Computed values

CuAu5 (C2/m) was studied in PET-OMat-S (machine-learned potential), where its enthalpy of formation equals 0.0 eV/atom.